{"formula": "an O vacancy holding one H in amorphous In-Ti oxide (In:Ti = 5:1)", "case": "charge 0, with H bonded to In at 1.86 Å, In at 1.89 Å, and 2.52 Å from the nearest O", "xc": "r2SCAN", "remark": "a learned potential made the glass", "Bader charge of H [e]": -0.44}
{"formula": "an extra H atom in amorphous Ru37Ta37N26", "case": "in one cell, at the highest saddle of the easiest endless path, with nearby atoms Ru 1.68, Ru 1.69, Ta 1.89 Å away", "xc": "r2SCAN", "remark": "a learned potential made the glass", "Bader charge of H [e]": -0.35, "rough partial volume of H [Å³]": 3.2, "largest displacement of a host atom (one of Ta) [Å]": 0.22}